Calculated properties

elementary step Ru(CO)₄* → Ru(CO)₃* + CO* on Ru(0001) at an H precoverage of 9.8 nm⁻², supercell area of 1.02 nm² by RPBE//rev-vdW-DF2 (remark: the clean surface's value is doubtful) -> change in transition-state energy from the clean surface, with both energies relative to the gas 0.55 eV
elementary step Ir(CH₂CHCH₂)₃* → Ir(CH₂CHCH₂)₂* + CH₂CHCH₂* on Ir(111) at an O precoverage of 7.4 nm⁻², supercell area of 1.61 nm² by optB88-vdW//rev-vdW-DF2 (remark: the same calculation in rev-vdW-DF2 missed its lab check on clean surfaces' barriers; it binds differently on the clean surface; the clean surface's value is doubtful) -> change in transition-state energy from the clean surface, with both energies relative to the gas 0.06 eV
dissociation of adsorbed SiH₂I₂ into adsorbed SiHI₂ and H on Co/Si-terminated CoSi(100) with 5.1 preadsorbed I atoms per nm², supercell area of 1.17 nm² by r2SCAN+rVV10//rev-vdW-DF2 (remark: the same calculation in rev-vdW-DF2 missed its lab check on clean surfaces' barriers; the layer rearranges into a higher form than its reference, and a lower one may exist; the search may have missed a lower arrangement of the layer; the slab's lower magnetic state isn't used; it binds differently on the clean surface; the clean surface's value is doubtful) -> change in transition-state energy from the clean surface, with both energies relative to the gas 1.92 eV
the reaction H2O* → OH* + H* on Mo(110) precovered with 1.7 C6H6 per nm², 1.75 nm² cell by RPBE//rev-vdW-DF2 (remark: the clean surface's cell may differ in width) -> change in transition-state energy from the clean surface, with both energies relative to the gas 0.23 eV
adsorbed Si₃H₈ → adsorbed SiH₃SiH₂SiH₂ + adsorbed H on Ni/Si-terminated NiSi(111) bearing 1.9 Me-amd ligands per nm², 1.54 nm² cell, Me-amd: N,N'-dimethylacetamidinate by r2SCAN+rVV10//rev-vdW-DF2 (remark: the same calculation in rev-vdW-DF2 missed its lab check on clean surfaces' barriers; the layer rearranges into a higher form than its reference, and a lower one may exist; the search may have missed a lower arrangement of the layer; the saddle is mainly another motion than the bond's breaking; a reactant or product has no intact minimum; the clean surface's cell may differ in width; it binds differently on the clean surface) -> change in transition-state energy from the clean surface, with both energies relative to the gas 0.77 eV
CH₃CH(CH₃)OH* → CH₃C(CH₃)OH* + H* on Rh(111) with 2.5 nm⁻² of preadsorbed N,N'-dimethylacetamidinate, 1.57 nm² cell, Me-amd: N,N'-dimethylacetamidinate by RPBE//rev-vdW-DF2 (remark: it binds differently on the clean surface; the clean surface's cell may differ in width) -> change in transition-state energy from the clean surface, with both energies relative to the gas 1.03 eV
the reaction Si3H8* → SiH3SiHSiH3* + H* on Si-terminated C54-TiSi2(111) precovered with 3.7 N(CH3)2 per nm², 1.36 nm² cell by RPBE//rev-vdW-DF2 (remark: the layer rearranges into a higher form than its reference, and a lower one may exist; it binds differently on the clean surface; the clean surface's value is doubtful) -> change in transition-state energy from the clean surface, with both energies relative to the gas 1.55 eV
reaction Si₂H₆* + F* → SiH₃SiH₂* + HF* on Si-terminated Mo₃Si(110) precovered with 14.8 F per nm², supercell area of 1.35 nm² by rev-vdW-DF2 (remark: this method missed its lab check on clean surfaces' barriers; the layer has a lower arrangement that the search missed; the barrier may be too high, as the path starts above the reactants' lowest state; the surface itself rearranges; the layer rearranges into a higher form than its reference, and a lower one may exist; may include a further rebuilding of the surface; the clean surface was searched harder than the layer; it binds differently on the clean surface) -> change in transition-state energy from the clean surface, with both energies relative to the gas 2.73 eV
dissociation of adsorbed Co(CH₂CHCH₂)(CO)₃ into adsorbed Co(CH₂CHCH)(CO)₃ and H on the Cl-covered, Si-terminated CoSi₂(111) surface (8.1 Cl nm⁻²), supercell area of 1.49 nm² by optB88-vdW//rev-vdW-DF2 (remark: the same calculation in rev-vdW-DF2 missed its lab check on clean surfaces' barriers; the barrier may be too high, as the path starts above the reactants' lowest state; the layer rearranges into a higher form than its reference, and a lower one may exist; it binds differently on the clean surface) -> change in transition-state energy from the clean surface, with both energies relative to the gas 1.87 eV